Co2NiSi6 (space group I4/mmm, tetragonal), uniaxial strain ∥ [100]: +2%; GFN1-xTB (tight binding); lowest ω_opt(Γ) (< 0 if imaginary) -28.45 1/cm